DFT results

Task: estimate the rev-vdW-DF2 result for the Ru_2 cluster on NH$_2$/H-terminated Si(100)-(2×1) (one NH$_2$ and one H per dimer, all NH$_2$ on the same side of the dimer row) (lowest-energy configuration found, surface reaction allowed) (remark: the same calculation in r2SCAN+rVV10 missed its lab check; an atom lies within the surface; it reacts with the surface, and a lower structure may well be missing).
Answer: E$_{form}$ per atom (vs. bulk metal) 1.63 eV and E$_b$/n relative to isolated gas-phase atoms (positive = bound) 5.53 eV

Q: What does ωB97M-V//ωB97X-D3(BJ) give for the gas-phase dissociative electron attachment e⁻ + SH(NMe2) → SH⁻ + NMe2 (remark: not checked against measurements)?
A: The thermodynamic threshold energy at 0 K is 0.27 eV.